First-principles data

Within r2SCAN+U, triclinic TiInF₆ (space group No. 2) is found to have an enthalpy of formation of -3.25 eV/atom.
Within DFT (r2SCAN), Sr6Au5Sn (space group Immm) is found to have an enthalpy of formation of -0.75 eV/atom.
orthorhombic Sr₅Sb₄ (space group No. 64) was studied in r2SCAN+rVV10, where its enthalpy of formation equals -1.25 eV/atom.
Within DFT (r2SCAN), tetragonal Ir₂Y₅Ge (space group No. 140) is found to have an enthalpy of formation of -0.81 eV/atom.